1. Li6CdTl5 (space group Immm): r2SCAN meta-GGA NN Li–Tl separation 2.90 angstrom, NN Li–Cd separation 2.96 angstrom
2. Rb3Ca2UO6 (space group C2/m): r²SCAN+U NN U–O separation 2.18 angstrom, NN Ca–O separation 2.41 angstrom, NN Rb–O separation 2.85 angstrom